Calculated properties

hydroxylated α-Al2O3(0001) slab bearing 15.3 bridging OH per square nanometer of surface, band of the O-H stretch of weakly hydrogen-bonded OH bonded to two Al (3 modes per cell) at the reacting site after the step O-H* + HfBr4 → O-HfBr3* + HBr, computational cell 1.4 nm² in area; DFT (PBEsol) (remark: the product may have lower forms); mean bond distance of the stretching bonds 0.980 Å